Simulation summary

Compound; Symmetry; Case; Method; Result
BiIn2Te3 (10-10); P-3m1, No. 164; d_slab = 11.5 Å; PBEsol; "mean nearest-neighbor separation 2.992 Å; separation of the film's two opposite outermost atomic planes 10.02 Å; minimum distance between any two atoms 2.899 Å"
titanium monoselenide (001); Pnma, No. 62; d_slab = 9.4 Å; PBE; "mean nearest-neighbor separation 2.538 Å; separation of the film's two opposite outermost atomic planes 8.621 Å; minimum distance between any two atoms 2.498 Å"
SnGeH; -; ultrathin sheet, Br-terminated in place of the outermost H; PBE; "mean nearest-neighbor separation 2.503 Å; thickness between the outermost atoms 9.217 Å; substituent–host nearest-neighbor distance in the film 2.506 Å"
BSb; F-43m; (110) surface, 5.5 Å film; r²SCAN; "mean nearest-neighbor separation 2.250 Å; separation of the film's two opposite outermost atomic planes 4.168 Å; minimum distance between any two atoms 2.232 Å"
r-BN; R3m; sheet, 3 layers; rev-vdW-DF2; "mean nearest-neighbor separation 1.451 Å; thickness between the outermost atoms 6.548 Å; mean interlayer distance 3.273 Å"
WZrC2 (11-20); P-6m2, No. 187; d_slab = 6.1 Å; PBEsol; "mean nearest-neighbor separation 2.081 Å; separation of the film's two opposite outermost atomic planes 4.827 Å; minimum distance between any two atoms 1.976 Å"
Cu2Ni (100); Immm, No. 71; d_slab = 6.2 Å; PBEsol; "mean nearest-neighbor separation 2.417 Å; separation of the film's two opposite outermost atomic planes 4.894 Å; minimum distance between any two atoms 2.341 Å"
TaTiSi2; Pmc21; (010) surface, 5.0 Å film; PBEsol; "mean nearest-neighbor separation 2.485 Å; separation of the film's two opposite outermost atomic planes 4.393 Å; minimum distance between any two atoms 2.397 Å"
Pd2CoTi3Ge3 (010); Amm2, No. 38; d_slab = 11.5 Å; PBE; "mean nearest-neighbor separation 2.514 Å; separation of the film's two opposite outermost atomic planes 9.912 Å; minimum distance between any two atoms 2.401 Å"
Co2CaP2 (100); I4/mmm, No. 139; d_slab = 3.8 Å; PBEsol; "mean nearest-neighbor separation 2.260 Å; separation of the film's two opposite outermost atomic planes 2.106 Å; minimum distance between any two atoms 2.135 Å"
PtPdRb4C4 (010); C2/m, No. 12; d_slab = 8.0 Å; PBEsol; "mean nearest-neighbor separation 2.077 Å; separation of the film's two opposite outermost atomic planes 5.280 Å; minimum distance between any two atoms 1.271 Å"
AlGaInAs3 (010); Imm2, No. 44; d_slab = 4.2 Å; PBE; "mean nearest-neighbor separation 2.470 Å; separation of the film's two opposite outermost atomic planes 3.098 Å; minimum distance between any two atoms 2.422 Å"
rock-salt SnSe; Fm-3m; (001) surface, 8.9 Å film; PBEsol; "mean nearest-neighbor separation 2.874 Å; separation of the film's two opposite outermost atomic planes 5.778 Å; minimum distance between any two atoms 2.859 Å"
Pd5Cu2; C2/m; (100) surface, 16.4 Å film; PBE; "mean nearest-neighbor separation 2.643 Å; separation of the film's two opposite outermost atomic planes 15.27 Å; minimum distance between any two atoms 2.607 Å"
PbTaPCl; P3m1, No. 156; ultrathin sheet, layer number N = 1; PBE+D3(BJ); "mean nearest-neighbor separation 2.541 Å; thickness between the outermost atoms 5.935 Å; lattice parameter a 3.316 Å"
cubic zirconium mononitride (110); -; d_slab = 11.4 Å; PBE; "mean nearest-neighbor separation 2.225 Å; separation of the film's two opposite outermost atomic planes 9.563 Å; minimum distance between any two atoms 2.172 Å"
B3PN2; -; ultrathin sheet; PBEsol; "mean nearest-neighbor separation 1.537 Å; thickness between the outermost atoms 0.000 Å; lattice parameter a 4.752 Å; average bond length from N to its 3 closest atoms 1.480 Å; average bond length from P to its 3 closest atoms 1.820 Å"
InNiTh (10-10); P-62m, No. 189; d_slab = 6.3 Å; r²SCAN; "mean nearest-neighbor separation 2.755 Å; separation of the film's two opposite outermost atomic planes 4.951 Å; minimum distance between any two atoms 2.625 Å"
TiVSe2Te2; Pm; sheet, 2 layers; PBE+D3(BJ); "mean nearest-neighbor separation 2.572 Å; thickness between the outermost atoms 9.601 Å; mean interlayer distance 6.259 Å"
AlBNP (11-20); P3m1, No. 156; d_slab = 9.5 Å; PBE; "mean nearest-neighbor separation 1.722 Å; separation of the film's two opposite outermost atomic planes 8.464 Å; minimum distance between any two atoms 1.415 Å"
Na3As-type lithium phosphide (10-10); -; d_slab = 3.6 Å; PBEsol; "mean nearest-neighbor separation 2.277 Å; separation of the film's two opposite outermost atomic planes 2.683 Å; minimum distance between any two atoms 2.217 Å"
Mo2W3Nb2 (100); C2/m, No. 12; d_slab = 9.9 Å; LDA; "mean nearest-neighbor separation 2.654 Å; separation of the film's two opposite outermost atomic planes 8.879 Å; minimum distance between any two atoms 2.626 Å"
Co2PtAl; I4/mmm; (100) surface, 3.6 Å film; PBEsol; "mean nearest-neighbor separation 2.409 Å; separation of the film's two opposite outermost atomic planes 1.922 Å; minimum distance between any two atoms 2.345 Å"
FeCo (010); Cmmm, No. 65; d_slab = 8.1 Å; PBE; "mean nearest-neighbor separation 2.420 Å; separation of the film's two opposite outermost atomic planes 6.203 Å; minimum distance between any two atoms 2.380 Å"